DFT results

Q: What does r²SCAN give for tetragonal TaNi15Ge4 (tantalum nickel germanide) in P4/mmm?
A: The avg. Bader charge (Ta) is 1.37 e, the avg. Bader charge (Ni) is -0.14 e and the avg. Bader charge (Ge) is 0.20 e.